Simulation summary

1. HfZr3O8 (space group No. 115), biaxially strained by +0.75% in the (001) plane: PBEsol energy relative to the unstrained cell 1.987 meV/atom, mean in-plane stress, positive in tension 4.245 GPa
2. GaInSe2 (space group No. 186), biaxially strained by -1% in the (0001) plane: PET-OMat-S+D3(BJ) (machine-learned potential) energy relative to the unstrained cell 1.562 meV/atom, mean in-plane stress, positive in tension -0.952 GPa
3. InPtCe (space group No. 189), biaxially strained by +0.5% in the (0001) plane: PET-OMat-S (machine-learned potential) energy relative to the unstrained cell 0.317 meV/atom, mean in-plane stress, positive in tension 0.450 GPa
4. cubic ZnS, [110]–[001] shear strain: +3%: MACE-MPA-0 (machine-learned potential) energy relative to the unstrained cell 2.661 meV/atom, shear stress 1.409 GPa
5. GaCuS2 (space group No. 166), biaxially strained by -1.5% in the (0001) plane: SevenNet-l3i5 (machine-learned potential) energy relative to the unstrained cell 3.453 meV/atom, mean in-plane stress, positive in tension -2.349 GPa
6. Zn2CdMg2O5 (space group No. 160), -3% [0001] uniaxial strain: PET-OMAD-S (machine-learned potential) energy relative to the unstrained cell 5.828 meV/atom, uniaxial stress, positive in tension -4.807 GPa
7. Ga6N5P (space group No. 8), biaxially strained by +1.5% in the (001) plane: PBEsol energy relative to the unstrained cell 5.054 meV/atom, mean in-plane stress, positive in tension 4.275 GPa
8. PdPtSbBi (space group No. 156), [11-20]–[0001] shear strain: +3.6%: MACE-MPA-0 (machine-learned potential) energy relative to the unstrained cell 2.268 meV/atom, shear stress 0.900 GPa
9. rutile MgF2 (space group No. 136), biaxially strained by -1.2% in the (001) plane: r2SCAN+D3(BJ) energy relative to the unstrained cell 1.992 meV/atom, mean in-plane stress, positive in tension -2.523 GPa
10. Ti3HfN4 (space group No. 65), [100]–[010] shear strain: +0.75%: PET-OMat-S (machine-learned potential) energy relative to the unstrained cell 0.202 meV/atom, shear stress 0.894 GPa
11. Os4GeSi3 (space group No. 146), biaxially strained by -3% in the (11-20) plane: PBEsol energy relative to the unstrained cell 34.13 meV/atom, mean in-plane stress, positive in tension -13.66 GPa
12. W2S3Se, sheet, +1.5% uniaxial strain along a shortest lattice vector, other dimensions held: Stillinger-Weber (force field) energy relative to the unstrained cell 2.482 meV/atom, uniaxial stress, positive in tension 1.824 N/m
13. Ni3La4O10 (space group No. 139), +0.5% [001] uniaxial strain: SevenNet-l3i5 (machine-learned potential) energy relative to the unstrained cell 0.152 meV/atom, uniaxial stress, positive in tension 0.747 GPa
14. Sn5Si7 (space group No. 156), biaxially strained by +0.8% in the (10-10) plane: PET-OMAD-S (machine-learned potential) energy relative to the unstrained cell 1.123 meV/atom, mean in-plane stress, positive in tension 0.873 GPa
15. AlInScN3 (space group No. 12), biaxially strained by -2.4% in the (100) plane: SevenNet-l3i5 (machine-learned potential) energy relative to the unstrained cell 12.81 meV/atom, mean in-plane stress, positive in tension -7.934 GPa
16. t-Te, +3.6% strain along [0001], no Poisson relaxation: r2SCAN energy relative to the unstrained cell 8.571 meV/atom, uniaxial stress, positive in tension 2.103 GPa
17. ZrHf4Pb5O15 (space group No. 35), biaxially strained by +1% in the (001) plane: PBE energy relative to the unstrained cell 1.947 meV/atom, mean in-plane stress, positive in tension 2.131 GPa
18. GaAlSc2O6 (space group No. 8), biaxially strained by -1.2% in the (010) plane: PBE energy relative to the unstrained cell 3.882 meV/atom, mean in-plane stress, positive in tension -4.293 GPa
19. CdTeMoO6 (space group P-421m), -4.5% biaxial strain in the (001) plane, other dimensions held: rev-vdW-DF2 energy relative to the unstrained cell 40.44 meV/atom, mean in-plane stress, positive in tension -10.95 GPa
20. GaIn6PAs6 (space group No. 44), [010]–[001] shear strain: +1.2%: PBE energy relative to the unstrained cell 0.448 meV/atom, shear stress 0.423 GPa
21. NaMgAs (space group P4/nmm), +2.4% biaxial strain in the (001) plane, other dimensions held: PBE energy relative to the unstrained cell 5.823 meV/atom, mean in-plane stress, positive in tension 1.741 GPa
22. ZnCoOS (space group No. 156), biaxially strained by +2.4% in the (0001) plane, cell otherwise fixed: MACE-MPA-0 (machine-learned potential) energy relative to the unstrained cell 10.07 meV/atom, mean in-plane stress, positive in tension 3.988 GPa
23. η-AuSn4 (space group Ccce), +0.8% biaxial strain in the (010) plane: PET-OMAD-S (machine-learned potential) energy relative to the unstrained cell 0.669 meV/atom, mean in-plane stress, positive in tension 0.547 GPa
24. defect chalcopyrite CdGa2Te4 (space group I-4), -0.75% uniaxial strain along [001]: SevenNet-0 (machine-learned potential) energy relative to the unstrained cell 0.122 meV/atom, uniaxial stress, positive in tension -0.154 GPa